Computed values

We ran Boltzmann equation in PET-MAD, on a structure that the potential relaxed and DFT didn't on AgMg4V3O12 [I-42d] (temperature: 300) and found that its orientationally averaged κph at room temperature from the BTE with MLIP force constants is 3.02 W m-1 K-1, its κL along the highest-κL direction (BTE, MLIP, 300 K) is 3.35 W m-1 K-1, its smallest principal value of the MLIP-based BTE lattice thermal conductivity tensor at room temperature is 2.35 W m-1 K-1, its ratio of maximum to minimum directional lattice thermal conductivity at room temperature from the Boltzmann transport equation with a machine learning interatomic potential is 1.43, its average isotopically pure lattice thermal conductivity at room temperature (BTE, machine-learning potential) is 3.03 W m-1 K-1 and its avg. phonon linewidth/frequency (300 K, BTE, ML potential) is 2.37 %.
When orthorhombic MgS2 [Pnnm] is calculated with r²SCAN (remark: with a line 97% as strong at 300 cm⁻¹), the strongest IR peak wavenumber is 270 cm-1.
We ran r²SCAN on monoclinic HgPd3Au4Po4Te6 [C2/m] and found that its density ρ is 10.30 g/cm^3, its energy above the convex hull of competing phases is 96 meV/atom, its crystal binding energy relative to isolated atoms is 2.81 eV per atom and its density of states at the Fermi level is 0.51 per eV per atom.
We ran r²SCAN on monoclinic MgHf2N3 [C2/m] and found that its bulk modulus B is 232 GPa.